Mg2BaSb2 (space group P-3m1, trigonal), +0.8% biaxial strain parallel to (0001) by GGA-PBEsol → out-of-plane strain normal to (0001) -0.540 %
ordered Sc0.5Ga0.5N (space group R-3m, rhombohedral), +2% biaxial strain parallel to (0001) by GGA-PBEsol → out-of-plane strain normal to (0001) -0.956 %
wurtzite cadmium sulphide, +1% biaxial strain parallel to (0001) by GGA-PBEsol → out-of-plane strain normal to (0001) -0.957 %
Ti2CGe MAX phase, +3% biaxial strain parallel to (0001) by GGA-PBEsol → out-of-plane strain normal to (0001) -1.826 %
Rb2PtC2 (space group P-3m1), +3% biaxial strain in the (0001) plane by GGA-PBEsol → out-of-plane strain normal to (0001) -0.165 %
magnesite (magnesium carbonate), -0.5% biaxial strain parallel to (0001) by GGA-PBEsol → out-of-plane strain normal to (0001) 0.415 %
ordered Ga0.5Al0.5N (space group P3m1, trigonal), +3% biaxial strain parallel to (0001) by GGA-PBEsol → out-of-plane strain normal to (0001) -1.573 %
ordered Mg0.5Zn0.5O (space group R-3m, rhombohedral), +3% biaxial strain parallel to (0001) by GGA-PBEsol → out-of-plane strain normal to (0001) -1.835 %